DFT results

When ScInN2 in Pmmn (at 2 GPa) is calculated with PET-OMAD-S (machine-learned potential), the average lattice thermal conductivity at room temperature is 11.23 W m⁻¹ K⁻¹ and the mean κ_lat of the monoisotopic crystal at room temperature is 11.24 W m⁻¹ K⁻¹. We ran PET-MAD-S 1.6 (machine-learned potential) on monoclinic KSbO2 in C2/c and found that its average lattice thermal conductivity at room temperature is 1.863 W m⁻¹ K⁻¹ and its mean κ_lat of the monoisotopic crystal at room temperature is 1.867 W m⁻¹ K⁻¹. When monoclinic LiO in C2/m (-3.6% uniaxial strain along [010]) is calculated with r²SCAN, the average lattice thermal conductivity at room temperature is 12.37 W m⁻¹ K⁻¹ and the mean κ_lat of the monoisotopic crystal at room temperature is 12.48 W m⁻¹ K⁻¹. We ran PET-OMat-S (machine-learned potential) on trigonal Sc2AlN3 in P-3m1 (+0.8% biaxial strain in the (0001) plane) and found that its average lattice thermal conductivity at room temperature is 14.44 W m⁻¹ K⁻¹, its κL (⊥ c, 300 K) is 14.41 W m⁻¹ K⁻¹, its c-axis lattice thermal conductivity at room temperature is 14.51 W m⁻¹ K⁻¹ and its mean κ_lat of the monoisotopic crystal at room temperature is 14.45 W m⁻¹ K⁻¹.